We ran transition-state theory on RPBE//r2SCAN+rVV10 on the etch step (*Si)2Si(OH)2 + H2O(g) + H2O(g) → (*Si)Si(OH)3 + *SiH + H2O(g) (H2O breaking the Si-Si back bond, with a second H2O as the proton's relay; once the site has reacted with 1 H2O) on Si(100)-(2×1) surface with every surface dimer terminated by one H per atom (1.18 nm² cell) (remark: r2SCAN+rVV10 missed its lab check on barriers) and found that its lg(k/s⁻¹) at 25 °C, reactant already adsorbed is -18.4 and its lg(k/s⁻¹) at 250 °C, reactant already adsorbed is -5.8.
When the Mo monomer on Cu(100) with a quarter of the first-layer atoms replaced by Ga is calculated with DFT-PBEsol (remark: the same calculation in r2SCAN+rVV10 missed its lab check on metal adatoms; the adatom is metastable, as it's lower once it enters or rearranges the surface; the added element's arrangement is assumed), the energy change on adsorbing an isolated atom on the surface (negative if bound) is -3.149 eV.
When gaseous B(CF3)2 (name: bis(trifluoromethyl)boron) is calculated with ωB97M-V//ωB97X-D3(BJ), the B 2p component of the MO emptied upon vertical ionization is 57 %, the B 2s component of the MO emptied upon vertical ionization is 18 %, the F 2p component of the MO emptied upon vertical ionization is 10 %, the share of the vertical-ionization hole orbital not accounted for by the isolated atoms' occupied shells is 10 % and the root-mean-square radius of the orbital emptied on vertical ionisation is 1.4 Å.
We ran scalar-relativistic LDA on an isolated F⁰–Sn⁰ atom pair (lowest electronic state found, spin-unrestricted) (remark: unlike r2SCAN's) and found that its excess of α over β electrons at an interatomic distance of 0.4 Å is 1, its excess of α over β electrons at an interatomic distance of 0.5 Å is 1 and its excess of α over β electrons at an interatomic distance of 1 Å is 1.